- YCo₂Al₂ in I4/mmm: HSE incompressibility 125 GPa
- Bi2S2Te in Immm: GGA-PBEsol (remark: doubtful) harmonic average of the effective mass of holes over crystal directions 0.345 m₀
- Cu₂CdSiS₄ in Pmn2₁, +0.75% biaxial strain in the (010) plane: PBEsol0 calculated band gap 2.92 eV; vs expt.: unstrained Cu2CdSiS4 (wurtz-stannite, Pmn21): band gap = 2.45 eV (300 K, indirect)
- Al6N2P3As in P3m1: GGA-PBEsol power reflection coefficient at 589 nm 26.99 %, n(589 nm) 3.157, imaginary refractive index (589 nm) 0.127, n(193 nm) 1.772, imaginary refractive index (193 nm) 2.527